| Crystal | Space group | Case | Functional | Remark | Result |
|---|---|---|---|---|---|
| Cl2 O5 Ra3 Tl2 | No. 139 | - | DFT-r2SCAN | - | G 26.3 GPa; tensile modulus 69.5 GPa; Poisson ratio 0.32; calculated density 8.11 g/cm^3; hydrostatic bulk modulus 62.2 GPa; universal anisotropy index A^U 0.84 |
| Al2 Fe2 Hf1 Ir2 Ti1 | No. 115 | - | DFT-r2SCAN | - | formation energy -0.74 eV/atom |
| Mn1 O4 Yb1 | No. 141 | - | r²SCAN+U | - | density of states at the Fermi level with spin-orbit coupling 1.51 per eV per atom |
| As2 Cs3 O6 Sr1 | No. 164 | - | DFT-r2SCAN | - | average volume per atom 22.4 Å³ per atom |
| CaPd4CuGa2 | R-3m | - | DFT-r2SCAN | - | spectral width of the indefinite-permittivity range 0.00 eV; average interband ε₂ between 800 and 2500 nm 21 |
| Al1 Mn1 Pd1 Pt1 | No. 216 | - | DFT-r2SCAN | - | formation energy -0.82 eV/atom |
| Ba2PdAu2 | C2/m | - | DFT-r2SCAN | - | ρ × λ (worst axis) 42.6 ×10⁻¹⁶ Ω m² |
| In1 La1 Pt1 | No. 189 | - | DFT-r2SCAN | - | free-carrier plasma energy without interband screening 3.31 eV; smallest principal Drude plasma energy ħω_p 2.88 eV; lowest volume plasmon energy E_p 12.32 eV; localized surface plasmon resonance quality factor −ε_1/ε_2 at 633 nm 0.06; total solar absorptance of an opaque surface 45 %; luminous transmittance T_lum for a 10 nm thin film 28 % |
| C3 Ca2 Ni5 | No. 127 | - | DFT-r2SCAN | - | N(E_F) 0.60 per eV per atom |
| Ag3 Ce1 F7 | No. 8 | - | DFT-r2SCAN | - | elastic constant C44 10.3 GPa; elastic constant C55 8.0 GPa; elastic constant C66 12.4 GPa; elastic constant C15 -15.9 GPa; elastic constant C25 -5.3 GPa; elastic constant C35 -10.3 GPa |
| F11 Hf2 Li1 V1 | No. 12 | - | r²SCAN+U | - | average volume per atom 13.6 Å³ per atom |
| AgSnSb2Te4 | P2/m | - | r²SCAN+rVV10 | - | N(E_F) 0.60 per eV per atom |
| Am1 O6 Sb1 Yb2 | No. 14 | - | DFT-r2SCAN | - | average volume per atom 13.9 Å³ per atom |
| Ho3 O7 Re1 | No. 20 | - | DFT-r2SCAN | - | G 84.0 GPa; tensile modulus 215 GPa; Poisson ratio 0.28; calculated density 9.25 g/cm^3; hydrostatic bulk modulus 158 GPa; universal anisotropy index A^U 0.22 |
| Ir1 Rh2 Sc3 Sn3 | No. 189 | 119Sn Mössbauer parameters | DFT-r2SCAN | - | Sn isomer shift δ (vs. CaSnO3 or SnO2) 1.60 mm/s; Sn quadrupole splitting -1.09 mm/s; main component V_zz of the EFG tensor at Sn 12.7 ×10²¹ V/m²; Sn-site field-gradient asymmetry parameter 0.45 |
| Br1 Cl4 Ga1 Pb1 | No. 12 | - | r²SCAN+rVV10 | - | hole DOS effective mass 3.5 m0; 300 K effective density of valence-band states N_V 1.6e+20 per cm³; VB1–VB2 splitting 0.14 eV |
| Ti2Co6C | Fm-3m | - | DFT-r2SCAN | - | Ti magnetic moment -0.34 μB; Co magnetic moment 0.55 μB; C magnetic moment -0.04 μB |
| KYCrCl6 | C2/c | - | r²SCAN+U+rVV10 shifted to the HSE06 gap | - | static index of refraction (electronic only) 1.66; ε_∞ 2.74; index of refraction at 589 nm 1.68; birefringence Δn at long wavelengths 0.039; birefringence Δn at 589 nm 0.042; Abbe coefficient 45 |
| C16H12F3NO4 | No. 2 | - | r²SCAN+rVV10 | - | hole mass 3° off the ab-plane normal 2.5 m0; m_h at 14° to [100] 4.3 m0; hole effective mass at 17° from the normal to the ac plane 15 m0 |
| B6 Rh12 Zn1 | No. 204 | - | DFT-r2SCAN | metallic, and in good metals electrons carry most of the heat | K/G 3.23; longitudinal sound velocity v_L 5.62 km s⁻¹; v_t 2.63 km s⁻¹; mean sound speed 2.96 km s⁻¹; Debye characteristic temperature 391 K; κ_L,min 1.2 W/(m K) |
| Au2 Sn1 Sr5 | No. 140 | - | DFT-r2SCAN | - | calculated bandgap 0.00 eV |
| NiFeCrO4 | P4122 | - | r²SCAN+U | - | n-type DOS effective mass 9.8 m0; effective density of states in the conduction band at 300 K 7.6e+20 per cm³; energy of the next same-spin conduction band above the lowest conduction band 0.00 eV; exchange splitting between the conduction band minima of the two spin channels 1.47 eV; hole mass 7.9 m0; hole DOS effective mass 8.5 m0 |
| Co3Sn2Se2 | R-3m | - | DFT-r2SCAN | - | mean Bader atomic volume of cobalt 12.2 Å^3; mean Bader atomic volume of tin 19.3 Å^3; mean Bader atomic volume of selenium 20.3 Å^3 |
| Cl7 O1 Sc3 | No. 156 | - | r²SCAN+rVV10 shifted to the HSE06 gap | - | refractive index at 589 nm (E ⊥ c) 1.93; RI at 589 nm (along c) 1.85 |